DFT results

## Al₂SiO₅/GaN(0001), added O atom (bonded to 3 Ga at 1.90 to 1.92 Å; 1.2 Å into the GaN from the interface at the N face (000-1) of GaN) at an N dangling bond (backed by three Ga) with O in place of the N (charge 0; 1.2 Å into the GaN from the interface at the N face (000-1) of GaN) in a stack
r²SCAN ΔSCF on HSE06 geometries results
remark: atoms' shifts narrowly missed their lab check; one small model of the interface; includes this model's interface dipole
O 1s core-electron binding energy shift (ΔCEBE), zeroed at the interior average of the amorphous Al₂SiO₅ film without the defect: -0.49 eV

## adsorbate-free CoSi₂(111) cut to expose an intact Si-Co-Si sandwich layer, surface Si atom (bonded to 3 Co and 3 Si, and to F of the adsorbate; level with the adsorbate-free surface's top heavy atom; one of 2 alike) beside intact adsorbed TaF5, coverage 0.91 per nm²
r²SCAN ΔSCF on r²SCAN+rVV10 geometries results
remark: its lab check passed, but had no case like this; partly dissociated, with a bond stretched by over 18%
binding energy of the Si 2p3/2 photoemission line (zero at the Fermi level, calibrated using one measured line): 99.90 eV
Si 2p3/2 relative binding energy (substrate line set to zero): 0.51 eV
Si 2p3/2 initial-state shift vs. the substrate line: 0.41 eV
final-state contribution to the Si 2p3/2 core-level shift relative to the substrate peak: 0.10 eV